Ni10SnGe in C2/m was studied in rev-vdW-DF2 (remark: doubtful: it includes the strain energy of another functional's geometry), where its formation energy referenced to the Cmmm phases of Ni$_5$Sn and Ni$_5$Ge equals 10.41 meV atom⁻¹.